DFT results

Crystal  System  Method  Remark  Thermodynamic energy threshold E_thr at 0 K [eV]
loss of F⁻ from RuFCl on gas-phase electron attachment to leave neutral RuCl  -  r2SCAN-D4//ωB97X-D3(BJ)  not checked against measurements  1.84
electron ionization of gaseous RuH(PF3) with neutral loss of RuH to leave PF3⁺ and 2 free electrons  -  r2SCAN-D4//ωB97X-D3(BJ)  not checked against measurements  13.28
process PO2Br(g) + e⁻ → POBr(g) + O⁺(g) + 2e⁻  -  PBE0-D3(BJ)//ωB97X-D3(BJ)  not checked against measurements  18.68
gas-phase ion-pair formation e⁻ + Ru(EtCp)Et(CO)2 → Ru(EtCp)Et(CO)⁻ (rearranged) + CO⁺ + e⁻  -  r2SCAN-D4//ωB97X-D3(BJ)  not checked against measurements  14.84
gas-phase dissociative ionization e⁻ + Ge(OH)(hfac) → Ge(OH) + hfac⁺ (rearranged) + 2 e⁻  hfac: hexafluoroacetylacetonato  B2GP-PLYP-D3(BJ)//ωB97X-D3(BJ)  not checked against measurements  14.38
the gas-phase dissociative ionization e⁻ + SnF3Cl → SnF3 + Cl⁺ + 2 e⁻  -  r2SCAN-D4//ωB97X-D3(BJ)  not checked against measurements  16.51
gas-phase ion-pair dissociation e⁻ + CFClBrI → CFClI⁺ + Br⁻ + e⁻  -  PBE0-D3(BJ)//ωB97X-D3(BJ)  not checked against measurements  7.07
the gas-phase dissociative ionization e⁻ + TiCp(NH2)3 → Ti(NH2)3⁺ + Cp + 2 e⁻  -  r2SCAN-D4//ωB97X-D3(BJ)  not checked against measurements  9.51